[r2SCAN] orthorhombic Pd2V3Ti3 (space group #25): elastic modulus c11 = 253 GPa, elastic modulus c12 = 86.9 GPa, elastic modulus c13 = 111 GPa, elastic modulus c22 = 286 GPa, elastic modulus c23 = 91.4 GPa, elastic modulus c33 = 267 GPa
[r2SCAN] tetragonal RuMnLaGe2 (space group #119): elastic modulus c11 = 188 GPa, elastic modulus c12 = 75.2 GPa, elastic modulus c13 = 77.1 GPa, elastic modulus c33 = 148 GPa, elastic modulus c44 = 79.1 GPa, elastic modulus c66 = 74.6 GPa
[r2SCAN] orthorhombic ZnCd2MgO4 (space group #74): elastic modulus c11 = 260 GPa, elastic modulus c12 = 104 GPa, elastic modulus c13 = 117 GPa, elastic modulus c22 = 251 GPa, elastic modulus c23 = 133 GPa, elastic modulus c33 = 230 GPa
[r2SCAN] tetragonal RuLaGeN (space group #129): elastic modulus c11 = 185 GPa, elastic modulus c12 = 94.1 GPa, elastic modulus c13 = 126 GPa, elastic modulus c33 = 264 GPa, elastic modulus c44 = 70.5 GPa, elastic modulus c66 = 57.1 GPa
[r2SCAN] orthorhombic CuIr2Ca2 (space group #71): elastic modulus c11 = 179 GPa, elastic modulus c12 = 103 GPa, elastic modulus c13 = 38.4 GPa, elastic modulus c22 = 275 GPa, elastic modulus c23 = 62.3 GPa, elastic modulus c33 = 139 GPa
[r2SCAN] tetragonal Ag3CoSc4 (space group #123): elastic modulus c11 = 132 GPa, elastic modulus c12 = 61.2 GPa, elastic modulus c13 = 78.2 GPa, elastic modulus c33 = 118 GPa, elastic modulus c44 = 50.6 GPa, elastic modulus c66 = 42.2 GPa
[r2SCAN+U] La5NiRe3O16 (space group P-1): elastic modulus c24 = -4.2 GPa, elastic modulus c25 = 7.5 GPa, elastic modulus c26 = -6.0 GPa, elastic modulus c34 = -4.5 GPa, elastic modulus c35 = 2.6 GPa, elastic modulus c36 = -13.9 GPa
[r2SCAN] monoclinic Fe2Y3Ge4 (space group #12): elastic modulus c44 = 38.7 GPa, elastic modulus c55 = 54.1 GPa, elastic modulus c66 = 67.4 GPa, elastic modulus c15 = 8.1 GPa, elastic modulus c25 = 5.5 GPa, elastic modulus c35 = -13.2 GPa
[r2SCAN+rVV10] monoclinic TiCr2Te6 (space group #12): elastic modulus c44 = 21.9 GPa, elastic modulus c55 = 6.9 GPa, elastic modulus c66 = 7.7 GPa, elastic modulus c15 = -1.4 GPa, elastic modulus c25 = -0.9 GPa, elastic modulus c35 = 6.0 GPa
[r2SCAN] Ba2In2O5 (space group C2/m): elastic modulus c44 = 52.6 GPa, elastic modulus c55 = 30.5 GPa, elastic modulus c66 = 52.3 GPa, elastic modulus c15 = -15.8 GPa, elastic modulus c25 = -2.2 GPa, elastic modulus c35 = -12.5 GPa
[r2SCAN] SrYPd2In4 (space group Amm2): elastic modulus c44 = 22.4 GPa, elastic modulus c55 = 34.9 GPa, elastic modulus c66 = 59.3 GPa
[r2SCAN] YMg2In (space group P4/mmm): elastic modulus c11 = 75.5 GPa, elastic modulus c12 = 58.7 GPa, elastic modulus c13 = 27.1 GPa, elastic modulus c33 = 87.0 GPa, elastic modulus c44 = 44.2 GPa, elastic modulus c66 = 55.5 GPa
[r2SCAN+rVV10] Ba6SnO2 (space group C2/m) (remark: elastically unstable): elastic modulus c46 = -1.2 GPa
[r2SCAN] orthorhombic TaGd3O7 (space group #63): elastic modulus c44 = 81.1 GPa, elastic modulus c55 = 113 GPa, elastic modulus c66 = 81.4 GPa
[r2SCAN] tetragonal Zn3Rh2 (space group #83): elastic modulus c11 = 250 GPa, elastic modulus c12 = 114 GPa, elastic modulus c13 = 142 GPa, elastic modulus c33 = 217 GPa, elastic modulus c44 = 108 GPa, elastic modulus c66 = 52.9 GPa
[r2SCAN] TaNb3Se2 (space group C2/m): elastic modulus c44 = 67.2 GPa, elastic modulus c55 = 46.9 GPa, elastic modulus c66 = 68.8 GPa, elastic modulus c15 = -4.7 GPa, elastic modulus c25 = -1.4 GPa, elastic modulus c35 = -6.5 GPa
[r2SCAN] orthorhombic PdRhHf4 (space group #65): elastic modulus c11 = 243 GPa, elastic modulus c12 = 118 GPa, elastic modulus c13 = 105 GPa, elastic modulus c22 = 195 GPa, elastic modulus c23 = 118 GPa, elastic modulus c33 = 244 GPa
[r2SCAN] BaCa3Zn4 (space group P4/mmm): elastic modulus c11 = 60.2 GPa, elastic modulus c12 = 10.6 GPa, elastic modulus c13 = 22.7 GPa, elastic modulus c33 = 48.7 GPa, elastic modulus c44 = 21.2 GPa, elastic modulus c66 = 13.5 GPa
[r2SCAN+rVV10] monoclinic AuAgF4 (space group #15): elastic modulus c11 = 62.9 GPa, elastic modulus c12 = 37.3 GPa, elastic modulus c13 = 37.7 GPa, elastic modulus c22 = 78.2 GPa, elastic modulus c23 = 50.3 GPa, elastic modulus c33 = 52.4 GPa
[r2SCAN+rVV10] cubic ZrAu3Te4 (space group #215): elastic modulus c11 = 55.3 GPa, elastic modulus c12 = 21.4 GPa, elastic modulus c44 = 16.0 GPa
[r2SCAN] monoclinic TiMnMg2N4 (space group #10): elastic modulus c44 = 147 GPa, elastic modulus c55 = 151 GPa, elastic modulus c66 = 186 GPa, elastic modulus c15 = 3.5 GPa, elastic modulus c25 = -9.5 GPa, elastic modulus c35 = 0.3 GPa
[r2SCAN] orthorhombic AuCu3Y4 (space group #25): elastic modulus c44 = 26.9 GPa, elastic modulus c55 = 3.6 GPa, elastic modulus c66 = 36.7 GPa
[r2SCAN] monoclinic IrLa2O6 (space group #14): elastic modulus c11 = 101 GPa, elastic modulus c12 = 67.3 GPa, elastic modulus c13 = 42.5 GPa, elastic modulus c22 = 159 GPa, elastic modulus c23 = 79.6 GPa, elastic modulus c33 = 125 GPa
[r2SCAN] monoclinic Fe2Zr2Ge2C (space group #12): elastic modulus c46 = -6.0 GPa